Calculations on gaseous FeCl(CO)⁻ (triplet, anion of: carbonylchloroiron) with ωB97X-D3(BJ) yield an iron–chlorine distance of 2.210 Å, an iron–carbon distance of 1.715 Å and a ∠C–Fe–Cl of 180 degrees.